- dried non-crystalline SiO2 with strained, surface-exposed Si and free OH at an areal density of 1.4 nm⁻², C atom (bonded to 2 H and 2 C; the lower in binding energy of 2 such) of intact adsorbed BuSH, coverage 0.69 per nm²: r2SCAN on r2SCAN+rVV10 geometries (remark: one small patch, and a learned potential made the glass; the surface is metastable, as it has a lower form) C Bader charge (ground state) 0.15 e, C Bader charge (core-hole state, incl. hole charge) -1.05 e, Bader electrons gained by the adsorbate upon core-hole creation (overestimates the charge transfer) 0.07
- Si(100)-(2×1), with one H on each dimer atom, C atom (in C6H18N3Sn; bonded to 3 H and N; one of 6 alike) of the adsorbed product of the step Si-H* + Sn(NMe2)4 → Si-Sn(NMe2)3* + HNMe2, coverage 0.85 per nm²: r2SCAN on r2SCAN+rVV10 geometries (remark: the product may have lower forms) C Bader charge (ground state) 0.42 e, C Bader charge (core-hole state, incl. hole charge) -0.77 e, Bader electrons gained by the adsorbate upon core-hole creation (overestimates the charge transfer) 0.25, full span of initial-state C 1s XPS shifts within the set of like atoms (highest − lowest) 0.14 eV
- gaseous N,N'-diisopropyl-N'',N''-dimethylguanidine (Hguan), C atom (bonded to 3 N), isolated molecule: r2SCAN on r2SCAN+rVV10 geometries C Bader charge (ground state) 1.65 e, C Bader charge (core-hole state, incl. hole charge) 0.13 e
- (2×2)-O_hcp/Ru(0001) at θ_O = 0.25, C atom (in C2H5; bonded to 2 H and C, and to 2 Ru of the surface) of reacted RuCpEt(CO)2 (split into C7H5O2Ru (on Ru) and C2H5 (on Ru)), coverage 0.99 per nm²: r2SCAN on r2SCAN+rVV10 geometries (remark: other products may be lower) C Bader charge (ground state) -0.22 e, C Bader charge (core-hole state, incl. hole charge) -1.08 e, Bader electrons gained by the adsorbate upon core-hole creation (overestimates the charge transfer) 0.78
- am-Al2O3 with a surface OH concentration of 7.2 per nm², C atom (bonded to 3 H and Si; one of 3 alike) of intact adsorbed SiMe3(OH), coverage 0.90 per nm²: r2SCAN on r2SCAN+rVV10 geometries (remark: one small patch, and a learned potential made the glass; the surface is metastable, as it has a lower form) C Bader charge (ground state) -0.77 e, C Bader charge (core-hole state, incl. hole charge) -1.43 e, Bader electrons gained by the adsorbate upon core-hole creation (overestimates the charge transfer) 0.07, full span of initial-state C 1s XPS shifts within the set of like atoms (highest − lowest) 0.27 eV
- bare NiAl (110) substrate, C atom (in C4F4; bonded to 2 F and C) of reacted hexafluorobutadiene (split into 2 × F (on Al) and C4F4 (on Al and Ni)), coverage 1.08 per nm²: r2SCAN on r2SCAN+rVV10 geometries (remark: other products may be lower) C Bader charge (ground state) 1.06 e, C Bader charge (core-hole state, incl. hole charge) 0.24 e, Bader electrons gained by the adsorbate upon core-hole creation (overestimates the charge transfer) 0.86
- bare Rh(111), C atom (in CH3Zn; bonded to 3 H and Zn) of reacted ZnMe2 (split into CH3Zn (on Rh) and CH3 (on Rh)), coverage 1.01 per nm²: r2SCAN on r2SCAN+rVV10 geometries (remark: other products may be lower; a charge-transfer final state, so the main line may lie higher) C Bader charge (core-hole state, incl. hole charge) -1.17 e, Bader electrons gained by the adsorbate upon core-hole creation (overestimates the charge transfer) 0.63
- bare RuAl (110) substrate, C atom (bonded to 3 H and N; one of 6 alike) of intact adsorbed Sn(NMe2)4, coverage 1.00 per nm²: r2SCAN on r2SCAN+rVV10 geometries (remark: partly dissociated, with a bond stretched by over 18%; at best metastable, as a reacted form is lower) C Bader charge (ground state) 0.34 e, C Bader charge (core-hole state, incl. hole charge) -0.76 e, Bader electrons gained by the adsorbate upon core-hole creation (overestimates the charge transfer) 0.57, full span of initial-state C 1s XPS shifts within the set of like atoms (highest − lowest) 0.07 eV
- gaseous 2,4-dimethyl-1,3-pentadiene (Hdmpd), C atom (bonded to 2 H and C), isolated molecule: r2SCAN on r2SCAN+rVV10 geometries C Bader charge (ground state) 0.02 e, C Bader charge (core-hole state, incl. hole charge) -1.22 e
- uncovered (110) face of molybdenum, C atom (in CH3In; bonded to 3 H and In) of reacted InMe3 (split into CH3In (on Mo) and 2 × CH3 (on Mo)), coverage 0.89 per nm²: r2SCAN on r2SCAN+rVV10 geometries (remark: other products may be lower; a charge-transfer final state, so the main line may lie higher) C Bader charge (core-hole state, incl. hole charge) -1.20 e, Bader electrons gained by the adsorbate upon core-hole creation (overestimates the charge transfer) 0.88
- bare m-HfO2(001) surface, C atom (bonded to O and 2 C, and to O of the surface) of intact adsorbed acetylacetone (enol), coverage 0.95 per nm²: r2SCAN on r2SCAN+rVV10 geometries (remark: the surface is metastable, as it has a lower form; at best metastable, as a reacted form is lower; a bond of the surface opens) C Bader charge (ground state) 0.93 e, C Bader charge (core-hole state, incl. hole charge) -0.16 e, Bader electrons gained by the adsorbate upon core-hole creation (overestimates the charge transfer) 0.61
- gaseous dicarbonyl(cyclopentadienyl)(ethyl)ruthenium (RuCpEt(CO)2), C atom (bonded to 2 H, C and Ru), isolated molecule: r2SCAN on r2SCAN+rVV10 geometries C Bader charge (ground state) -0.14 e, C Bader charge (core-hole state, incl. hole charge) -1.06 e
- O-covered Ir(111) (0.25 ML, fcc sites, 2×2), C atom (in C6H15O3Si; bonded to 3 H and C; 5.3 Å above the adsorbate-free surface's top heavy atom; one of 2 alike) of reacted Si(OEt)4 (split into C6H15O3Si (on Ir and O) and C2H5O (on Ir)), coverage 0.98 per nm²: r2SCAN on r2SCAN+rVV10 geometries (remark: other products may be lower; the hole is probably overscreened in this small cell; a charge-transfer final state, so the main line may lie higher) C Bader charge (core-hole state, incl. hole charge) -1.16 e, Bader electrons gained by the adsorbate upon core-hole creation (overestimates the charge transfer) 0.60
- pristine (001) facet of C54-type TiSi2, C atom (bonded to H and 2 C, and to Ti of the surface; one of 2 alike) of intact adsorbed thiophene, coverage 0.64 per nm²: r2SCAN on r2SCAN+rVV10 geometries (remark: the thin slab distorts; the surface is metastable, as it has a lower form) C Bader charge (ground state) -0.10 e, C Bader charge (core-hole state, incl. hole charge) -1.28 e, Bader electrons gained by the adsorbate upon core-hole creation (overestimates the charge transfer) 0.83, full span of initial-state C 1s XPS shifts within the set of like atoms (highest − lowest) 0.05 eV
- non-crystalline Si3N4 functionalized with NH2 at 4.3 groups/nm² and NH at 4.3 groups/nm², C atom (in C4F5; bonded to 2 F and C) of reacted hexafluorobutadiene (split into C4F5 (on N) and F (on Si)), coverage 0.86 per nm²: r2SCAN on r2SCAN+rVV10 geometries (remark: one small patch, and a learned potential made the glass; the surface is metastable, as it has a lower form; other products may be lower; less sure, as electrons probably drifted into a level that the hole pulls down) C Bader charge (core-hole state, incl. hole charge) 0.24 e, Bader electrons gained by the adsorbate upon core-hole creation (overestimates the charge transfer) 0.20
- clean NiSi(010) (Pnma setting, b the shortest axis), C atom (bonded to 3 H and C; one of 2 alike) of intact adsorbed HNEt2, coverage 0.89 per nm²: r2SCAN on r2SCAN+rVV10 geometries (remark: the thin slab distorts; the surface is metastable, as it has a lower form; the hole is probably overscreened in this small cell) C Bader charge (core-hole state, incl. hole charge) -1.10 e, Bader electrons gained by the adsorbate upon core-hole creation (overestimates the charge transfer) 0.33